Calculated properties

Formula  Space group  Theory  Photon energy hν at the 1 per micron onset of direct absorption [eV]  Theoretical onset–gap separation (E$_{onset}$ − E$_{gap}$) [eV]  Photon energy hν at the 10 per micron onset of direct absorption [eV]  Absorption coefficient at 589 nm from direct transitions [per μm]  η$_{max}$ of an ideal 0.5 μm thick solar cell (direct transitions only) [%]
potassium lithium vanadium bromide K$_{2}$LiVBr$_{6}$  #12  r2SCAN+U+rVV10 shifted to the HSE06 gap  2.82  0.07  3.28  0.00  6.2